Calculated properties

Compound	Symmetry	System	measured	Theory	Remark	Result
AgInO8Se2	C2/m	-	-	HSE06	-	electron effective mass m* 0.41 m_e
SiTe	Cmc2_1	-	-	r2SCAN+D3(BJ)	-	lowest Γ-point phonon frequency excluding acoustic modes (imaginary reported as negative) 56.97 cm^-1
Na2LiBrI2	Cmcm	-	-	r²SCAN	doubtful: the cell and its end members may not have kept one structure	mixing energy relative to Na3BrI2 and Li3BrI2 in the I4/mmm structure 7.875 meV atom⁻¹
CuRh2Sn	Fm-3m	on the lattice of Rh2CuGe	-	r²SCAN	-	calculated bandgap energy 0.0 eV
GaSc3Se3Te3	Pm	-	-	HSE06	-	calculated bandgap energy 0.9 eV
Ag3ZrF7	Cm	-	-	r²SCAN	-	average distance from the Zr site to its 7 nearest neighbors 2.071 Å
ZrTaSnSe6	P3m1	-	-	HSE06+D3(BJ)	-	lowest Γ-point phonon frequency excluding acoustic modes (imaginary reported as negative) 26.13 cm^-1
NiSbSn	Pmn2_1	-	-	SevenNet-l3i5 (machine-learned potential)	doubtful: it relaxed to a cell whose proportions differ from the given one's by over 8%	G_VRH 21.81 GPa; VRH Young's modulus 60.21 GPa; Poisson's ratio from the Hill-averaged bulk and shear moduli 0.381; longitudinal acoustic velocity (polycrystalline average) 3.793 km s⁻¹; S-wave velocity of the polycrystalline material 1.666 km s⁻¹; θ_D from the mean sound velocity 202.7 K
VNb2Pt	P42/mmc	-	-	MS1	-	calculated bandgap energy 0.0 eV
MgSe4Sr	I222	-	-	r2SCAN+D3(BJ)-ATM	-	lowest Γ-point phonon frequency excluding acoustic modes (imaginary reported as negative) 70.73 cm^-1; mean clamped-ion dielectric constant 6.826; static refractive index n(0) averaged over directions 2.613
AlGeSb	P-3m1	-	-	r2SCAN+SOC	-	density of states within about 0.2 eV of the Fermi energy 0.046 states/eV per atom
weberite-type La3O7Ta	-	-1% uniaxial strain along [010]	unstrained La3O7Ta (orthorhombic weberite, Cmcm): band gap = 4.6 eV	HSE06	-	calculated minimum vertical band gap 5.081 eV
C3Nb2Ta3Ti	P3m1	-	-	WC	-	density of states within about 0.2 eV of the Fermi energy 0.537 states/eV per atom
GeSi5	I-4m2	-	-	PBEsol	-	V/N 20 Å^3/atom
CaI6RhTl	P312	-	-	r²SCAN	-	formation energy per atom -1.0 eV per atom
CdO3Ti	R3c	-	CdO3Ti (orthorhombic distorted perovskite, Pnma): static permittivity = 250 (298 K)	r²SCAN	-	ε(0) 37